crystal	system	method	remark	initial-state Ga 1s core-level binding energy shift relative to the Ga average in the defect-free film [eV]	initial-state ΔBE(Ga 1s) vs. the same atom without the defect [eV]
a-InGaZnO4 (cooling rate 3 K/ps)	Ga atom (bonded to 5 O; 3.70 Å from the defect) at an O vacancy holding one H (charge +1; as H on metal; the missing O was bonded to 2 Ga and 1 Zn; nearest metals Ga at 1.8 Å, Ga at 2.0 Å, Zn at 2.7 Å, Zn at 2.9 Å and Zn at 3.2 Å)	DFT-r2SCAN	not checked against measurements; a learned potential made the glass; without the cell's charged background, about 0.2 eV higher per unit of positive charge; with the core hole its sign may differ	0.17	-0.16